Computed values

Task: estimate the r²SCAN result for titanium orthosilicate (TiSiO4) (space group C2/m) (uniaxial [010] strain of -1.5%).
Answer: longest distance from Ti to its first shell of neighbours 1.977 Å and mean transverse strain 0.481 %

Task: estimate the r2SCAN+D3(BJ)-ATM+SOC result for VNbTaZrC4 (space group R3m) (+1% biaxial strain parallel to (0001)).
Answer: density of states at the Fermi level 0.424 states/eV per atom